DFT results

| Crystal | Theory | Remark | EWF [eV] |
|---|---|---|---|
| crystalline NbTiC2 on amorphous HfO2 with 4.5 O/nm² between them | r2SCAN meta-GGA | a learned potential made the glass; this method failed its lab check | 3.779 |